Compound, Symmetry, System, Functional, Remark, Result
WYN2, P-1, -, hybrid DFT (HSE06), -, calculated minimum direct band gap 0.82 eV; calculated fundamental gap including spin–orbit effects 0.41 eV
V2CrLi3O6, C2/m, -, r2SCAN+U, -, B_0 132 GPa
NbHf2Si2, P4/mbm, -, DFT (r2SCAN), -, shear modulus 118 GPa; E 286 GPa
Sb2O9S2, P41212, -, DFT (r2SCAN), -, net magnetic moment μ 0.00 μ_B/atom
NdHBr2, P63/mmc, -, r2SCAN+rVV10, 4f moments left out, net magnetic moment μ 0.00 μ_B/atom
SrPo, Fm-3m, -, DFT (r2SCAN), -, "κ_lat along the a axis at 300 K from the phonon Boltzmann equation in r2SCAN 6.29 W m-1 K-1; BTE-calculated b-direction phonon thermal conductivity κ_ph at 300 K in r2SCAN 6.29 W m-1 K-1; c-axis phonon thermal conductivity κ_ph at T = 300 K (Boltzmann transport equation, r²SCAN meta-GGA) 6.29 W m-1 K-1; r2SCAN BTE mean free path Λ_50 at 50% thermal conductivity accumulation at 300 K 30.9 nm; direction-averaged phonon thermal conductivity of the isotopically pure crystal at 300 K from the Boltzmann transport equation with r2SCAN 6.30 W m-1 K-1; relative weight of four-phonon processes in the scattering of heat-conducting phonons at 300 K (r2SCAN Boltzmann transport) 14.8 %"
InZn3CuS5, P1, -, r2SCANh, without LO-TO splitting, highest-frequency Γ mode without LO–TO splitting 352 cm⁻¹
Cu3SbSe3, P212121, -, a fit to the RPA's screening (on r2SCAN's bands), -, reciprocal screening length 1.25 Å⁻¹
Sc2Ti2O7, C2/m, -, r2SCANh, without LO-TO splitting, highest-frequency Γ mode without LO–TO splitting 900 cm⁻¹
Mn3Se4O12, P21/c, -, r2SCAN+U+rVV10, -, ρ 4.28 g/cc; formation energy ΔE_cp relative to the most competing phases 18 meV/atom
HgBeTe2, I-42d, -, hybrid DFT (HSE06), -, calculated minimum direct band gap 1.88 eV; calculated fundamental gap including spin–orbit effects 1.57 eV; ρ 6.91 g/cc; formation energy ΔE_cp relative to the most competing phases 24 meV/atom
ZnCd2MgSe4, I-4, -, DD-r2SCANH with spin-orbit coupling, -, calculated band gap 2.56 eV
AlAuTe2, I-42d, "temperature: 300, grain: 20, mass of: Au, mass: 107.9", "Boltzmann equation in r2SCAN+rVV10, with Au's mass set to 107.9", -, "mean fractional linewidth ⟨Γ/ω⟩ at T = 300 K from the phonon BTE (r2SCAN, one element assigned a different mass) 12.99 %"
Rh2Si, Pnma, -, DFT (r2SCAN), -, "spin polarization P of the electric current (P < 0 for minority spin) 0.00 %; lowest Drude plasma frequency in any crystal direction 2.87 eV; largest principal value of the plasma frequency tensor 3.45 eV; ρ_0λ 14.2 10⁻¹⁶ Ω m²; best-axis ρλ product 11.7 10⁻¹⁶ Ω m²; resistivity × electron MFP, worst axis 16.1 10⁻¹⁶ Ω m²"
MgCuP2O7, P-1, -, r2SCAN+U, -, shear modulus 64 GPa; E 163 GPa
CoSr2SbO6, C2/m, -, r2SCAN+U+rVV10, -, cell volume per atom 12.3 Å³ per atom